Computed values

| compound | system | theory | remark | result |
|---|---|---|---|---|
| non-crystalline Al₂O₃ with 7.2 surface OH groups per square nanometer | reaction O-H* + AlMe2(OiPr) → O-AlMe(OiPr)* + CH4 (AlMe2(OiPr) = isopropoxodimethylaluminium) at a full inhibitor layer of (dimethylamino)trimethylsilane (bound by SiMe3(NMe2) + H* → SiC3H9* + C2H7N; 2.7 per nm²), less one molecule per cell,, in-plane cell area 1.11 nm², pressure of the gas 10 Pa | transition-state theory on ωB97M-V//r2SCAN+rVV10 | not checked against measurements; one patch of a glass that a learned potential made; the slab has a lower form; with estimated vibrations | log10 of the first-order rate constant for reaction of the adsorbed species, in s⁻¹, at 250 °C 6.7 |
| non-crystalline SiO₂ with 4.1 surface OH groups per square nanometer | reaction O-[C3H9Si]* + HfCp2Cl2 → O-Hf(C5H5)2Cl* + [C3H9Si]Cl (HfCp2Cl2 = dichlorobis(cyclopentadienyl)hafnium) at a full inhibitor layer of (dimethylamino)trimethylsilane (bound by SiMe3(NMe2) + H* → SiC3H9* + C2H7N; 2.8 per nm²), less one molecule per cell,, in-plane cell area 1.45 nm², pressure of the gas 10 Pa | transition-state theory on optB88-vdW//r2SCAN+rVV10 | not checked against measurements; a higher saddle may lie on the way; one patch of a glass that a learned potential made; the slab has a lower form; with estimated vibrations | log10 of the first-order rate constant for reaction of the adsorbed species, in s⁻¹, at 250 °C -18.0 |
| bare Cu(111) | reaction [C4H9S]* + HfCp(NMe2)3 → NMe2* + [C4H9S]Hf(C5H5)(NMe2)2 (HfCp(NMe2)3 = (cyclopentadienyl)tris(dimethylamido)hafnium) at a full inhibitor layer of butanethiol (bound by BuSH → C4H9S* + ½ H2; 6.1 per nm²), 1.48 nm² cell, gas at 10 Pa | transition-state theory on optB88-vdW//r2SCAN+rVV10 | not checked against measurements; a structure isn't fully relaxed; a surface atom is drawn up, over an unknown barrier; an inhibitor lifts off the surface, over an unknown barrier; from a constrained structure, not a true saddle; with estimated vibrations | log10 of the first-order rate constant for reaction of the adsorbed species, in s⁻¹, at 250 °C -15.7 |
| non-crystalline HfO₂ with 6.7 surface OH groups per square nanometer | reaction MoO2Cl2 → MoO2Cl* + Cl* at a full inhibitor layer of butanethiol (bound by BuSH + OH* → C4H9S* + H2O; 3.3 per nm²), less one molecule per cell,, in-plane cell area 1.19 nm², pressure of the gas 10 Pa | transition-state theory on optB88-vdW//r2SCAN+rVV10 | not checked against measurements; from a constrained structure, not a true saddle; one patch of a glass that a learned potential made; with estimated vibrations | log10 of the first-order rate constant for reaction of the adsorbed species, in s⁻¹, at 400 °C 11.4 |
| bare TiN(100) | reaction Mo(cht)(CO)3 → C10H7MoO3* + H* (by C-H scission, on the surface's metal atoms; Mo(cht)(CO)3 = tricarbonyl(cycloheptatriene)molybdenum) at a full inhibitor layer of butylphosphonic acid (bound by BuPO3H2 → PC4H10O3* + ½ H2; 5.6 per nm²), less one molecule per cell,, 1.78 nm² cell, gas at 10 Pa | transition-state theory on optB88-vdW//r2SCAN+rVV10 | not checked against measurements; from a constrained structure, not a true saddle; its electronic state is in doubt; with estimated vibrations | log10 of the first-order rate constant for reaction of the adsorbed species, in s⁻¹, at 250 °C -31.0 |
| amorphous Si₃N₄, surface groups: 4.3 NH₂/nm² + 4.3 NH/nm² | reaction [C2H3O2]* + HfCp(NMe2)3 → NMe2* + [C2H3O2]Hf(C5H5)(NMe2)2 (HfCp(NMe2)3 = (cyclopentadienyl)tris(dimethylamido)hafnium) at a full inhibitor layer of acetic acid (bound by AcOH + NH2* → C2H3O2* + NH3; 4.3 per nm²), in-plane cell area 1.16 nm², pressure of the gas 10 Pa | transition-state theory on optB88-vdW//r2SCAN+rVV10 | not checked against measurements; a higher saddle may lie on the way; its edge-sharing tetrahedra may be unusually reactive; one patch of a glass that a learned potential made; the slab has a lower form; with estimated vibrations | log10 of the first-order rate constant for reaction of the adsorbed species, in s⁻¹, at 250 °C -21.9 |
| pristine Ru(0001) | reaction [C4H7O]* + Hf(NEtMe)4 → NEtMe* + [C4H7O]Hf(NEtMe)3* (Hf(NEtMe)4 = tetrakis(ethylmethylamido)hafnium) at a full inhibitor layer of butanal (bound by butanal → C4H7O* + ½ H2; 3.8 per nm²), less one molecule per cell,, in-plane cell area 1.57 nm², pressure of the gas 10 Pa | transition-state theory on rev-vdW-DF2//r2SCAN+rVV10 | not checked against measurements; with estimated vibrations | log10 of the first-order rate constant for reaction of the adsorbed species, in s⁻¹, at 250 °C -0.5 |
| bare Mo(110) | reaction [C6H17N2Si]* + Mo(NMe2)4 → NMe2* + [C6H17N2Si]Mo(NMe2)3* (Mo(NMe2)4 = tetrakis(dimethylamido)molybdenum) at a full inhibitor layer of bis(dimethylamino)dimethylsilane (bound by SiMe2(NMe2)2 → SiC6H17N2* + ½ H2; 2.0 per nm²), 1.54 nm² cell, gas at 10 Pa | transition-state theory on optB88-vdW//r2SCAN+rVV10 | not checked against measurements; a structure isn't fully relaxed; from a constrained structure, not a true saddle; its electronic state is in doubt; with estimated vibrations | log10 of the first-order rate constant for reaction of the adsorbed species, in s⁻¹, at 250 °C -25.4 |
| pristine W(110) | reaction Zr(NMe2)4 → Zr(NMe2)3* + NMe2* (Zr(NMe2)4 = tetrakis(dimethylamido)zirconium) at a full inhibitor layer of butanethiol (bound by BuSH → C4H9* + S* + ½ H2; 2.7 per nm²), in-plane cell area 1.48 nm², pressure of the gas 10 Pa | transition-state theory on rev-vdW-DF2//r2SCAN+rVV10 | not checked against measurements; from a constrained structure, not a true saddle; the inhibitors move aside, over an unknown barrier; the top may be a constrained point on the way into the layer; with estimated vibrations | log10 of the first-order rate constant for reaction of the adsorbed species, in s⁻¹, at 250 °C 0.0 |
| La₂O₃(0001) (hexagonal, hydroxylated, 10.0 OH/nm²) | reaction SiMe3(NMe2) → SiMe3* + NMe2* (with further changes of bonds; SiMe3(NMe2) = (dimethylamino)trimethylsilane), in-plane cell area 1.20 nm², pressure of the gas 10 Pa | transition-state theory on optB88-vdW//r2SCAN+rVV10 | r2SCAN+rVV10 missed its lab check on sticking probabilities; the slab has a lower form; the surface has many forms, and lower ones may exist; with estimated vibrations | log10 of the first-order rate constant for reaction of the adsorbed species, in s⁻¹, at 250 °C -0.3 |
| non-crystalline Ta₂O₅ with 4.7 surface OH groups per square nanometer | reaction O-[C3H9Si]* + Ru(EtCp)2 → O-Ru(EtCp)* + [C3H9Si]EtCp (Ru(EtCp)2 = bis(ethylcyclopentadienyl)ruthenium) at a full inhibitor layer of (dimethylamino)trimethylsilane (bound by SiMe3(NMe2) + H* → SiC3H9* + C2H7N; 3.9 per nm²), less one molecule per cell,, in-plane cell area 1.27 nm², pressure of the gas 10 Pa | transition-state theory on optB88-vdW//r2SCAN+rVV10 | not checked against measurements; a higher saddle may lie on the way; crowded by its periodic images; from a constrained structure, not a true saddle; one patch of a glass that a learned potential made; the slab has a lower form; with estimated vibrations | log10 of the first-order rate constant for reaction of the adsorbed species, in s⁻¹, at 250 °C -17.4 |
| hydroxylated m-ZrO₂(1̄11), bridging OH coverage 4.5 nm⁻² | reaction Zr(NMe2)4 → Zr(NMe2)3* + NMe2* (with further changes of bonds; Zr(NMe2)4 = tetrakis(dimethylamido)zirconium), in-plane cell area 1.33 nm², pressure of the gas 10 Pa | transition-state theory on optB88-vdW//r2SCAN+rVV10 | r2SCAN+rVV10 missed its lab check on sticking probabilities; a lower path may exist; includes a rearrangement of the surface; with estimated vibrations | log10 of the first-order rate constant for reaction of the adsorbed species, in s⁻¹, at 250 °C 0.1 |